When the Hf2 Sc1 Si2(100) surface (space group P4/mbm) (slab thickness = 3.5 Å) is calculated with DFT (PBEsol), the density of states within about 0.2 eV of the Fermi energy is 1.434 states/eV per atom.

When LaFe2Si (space group R3m) is calculated with r²SCAN+SOC, the density of states within about 0.2 eV of the Fermi energy is 0.693 states/eV per atom, the largest local spin magnetic moment μ_spin is 2.140 μB and the maximum absolute site-resolved orbital moment m_orb is 0.030 μB.

We ran DFT (r2SCAN) on the Bi3 S3 Se1(010) surface (space group P21/m) (slab thickness = 5.7 Å) and found that its density of states within about 0.2 eV of the Fermi energy is 0.338 states/eV per atom.

We ran DFT-LDA on the (11-20) surface of InCrO2 (space group R-3m) (7.5 Å film) and found that its density of states within about 0.2 eV of the Fermi energy is 0.443 states/eV per atom, its spin polarization near EF is 49.01 % and its largest local spin magnetic moment μ_spin is 2.972 μB.

When the In1 La1 Mg1 Sr1(110) surface (space group P4mm) (slab thickness = 5.6 Å) is calculated with DFT (r2SCAN), the density of states within about 0.2 eV of the Fermi energy is 1.055 states/eV per atom.

When the Cu1 Ga1 Ir1 Pd1(110) surface (space group F-43m) (slab thickness = 8.4 Å) is calculated with HISS, the density of states within about 0.2 eV of the Fermi energy is 0.290 states/eV per atom.

We ran DFT (PBEsol) on the Pb2 U1(100) surface (space group Cmmm) (slab thickness = 4.5 Å) and found that its density of states within about 0.2 eV of the Fermi energy is 1.674 states/eV per atom and its spin polarization near EF is 30.89 %.

When the Au1 In1 Zr1(10-10) surface (space group P-62m) (slab thickness = 18.7 Å) is calculated with DFT-LDA, the density of states within about 0.2 eV of the Fermi energy is 0.718 states/eV per atom.

We ran DFT-LDA on the Co1 Ir1 Nb1(11-20) surface (space group P63/mmc) (slab thickness = 8.4 Å) and found that its density of states within about 0.2 eV of the Fermi energy is 0.906 states/eV per atom.

We ran DFT (r2SCAN) on the Mo1 Ta3(110) surface (space group Fm-3m) (slab thickness = 6.9 Å) and found that its density of states within about 0.2 eV of the Fermi energy is 1.101 states/eV per atom.

When the Au1 In1 Pd4(100) surface (space group C2/m) (slab thickness = 12.6 Å) is calculated with MGGAC, the density of states within about 0.2 eV of the Fermi energy is 0.427 states/eV per atom.

We ran DFT (r2SCAN) on Al1 Co1 La1 (space group C2/m) and found that its density of states within about 0.2 eV of the Fermi energy is 0.635 states/eV per atom.

When the C1 Hf3 N4 Zr2(110) surface (space group I4/mmm) (slab thickness = 6.8 Å) is calculated with DFT (r2SCAN) (remark: doubtful), the density of states within about 0.2 eV of the Fermi energy is 0.222 states/eV per atom.

We ran hybrid DFT (HSE06) on the Ag4 Ba1 Pd2(100) surface (space group I4/mmm) (slab thickness = 7.0 Å) and found that its density of states within about 0.2 eV of the Fermi energy is 0.157 states/eV per atom.

When P2 Ru2 Sc1 (space group I4/mmm) is calculated with hybrid DFT (HSE06), the density of states within about 0.2 eV of the Fermi energy is 0.286 states/eV per atom.

We ran DFT (PBEsol) on the Bi2 N1 Ti6(0001) surface (space group P-3m1) (slab thickness = 4.8 Å) and found that its density of states within about 0.2 eV of the Fermi energy is 1.506 states/eV per atom.

When the (001) facet of Rb (rubidium) (space group I4/mmm) (slab thickness = 5.3 Å) is calculated with HISS (remark: doubtful), the density of states within about 0.2 eV of the Fermi energy is 1.194 states/eV per atom.

We ran vdW-DF-cx on the Ge2 Ni3(0001) surface (space group R-3m) (slab thickness = 6.1 Å) and found that its density of states within about 0.2 eV of the Fermi energy is 0.677 states/eV per atom.

When the (001) surface of Fe2P (space group Pnma) (12.9 Å film) is calculated with DFT (r2SCAN), the density of states within about 0.2 eV of the Fermi energy is 0.655 states/eV per atom, the spin polarization near EF is -33.47 % and the largest local spin magnetic moment μ_spin is 2.701 μB.

When Mo1 Se6 V1 W1 (space group Cm) is calculated with DFT-LDA, the density of states within about 0.2 eV of the Fermi energy is 0.501 states/eV per atom and the largest local spin magnetic moment μ_spin is 0.000 μB.

When a thin (10-10)-oriented layer of As1 Hf6 Sb2 (roughly 13 angstroms thick, using the ordered phase's crystallographic axes) is calculated with MGGAC, the density of states within about 0.2 eV of the Fermi energy is 0.574 states/eV per atom.

When a thin (111)-oriented layer of Nb1 W1 (~7 Å thick, outermost Nb replaced by Ta) is calculated with DFT (r2SCAN), the density of states within about 0.2 eV of the Fermi energy is 1.178 states/eV per atom.

When half-Heusler YbPtSb is calculated with DFT (PBEsol), the density of states within about 0.2 eV of the Fermi energy is 5.808 states/eV per atom and the average Fermi velocity is 0.532 10⁵ m/s.

We ran DFT (r2SCAN) on the (11-20) surface of ScZrSnC (space group P-6m2) (6.7 Å film) and found that its density of states within about 0.2 eV of the Fermi energy is 0.572 states/eV per atom.